Calculated properties

ordered SnTi₀.₅Zr₀.₅O₃ in P4/mmm, tetragonal | LDA | conduction-band effective mass 0.25 mₑ